With r2SCAN meta-GGA, we obtain for the S-N pair (S_C–N_i) in 4H-SiC (4H polytype, charge +1, C1 symmetry, atom: the defect's N, with 1 C and 2 Si as neighbours) a largest eigenvalue of the on-site force-constant matrix (all other atoms held fixed) of 65.6 eV/Å², a self-force constant along the middle principal axis with the rest of the lattice frozen of 27.5 eV/Å² and an on-site force constant along the softest direction (all other atoms fixed) of 4.29 eV/Å².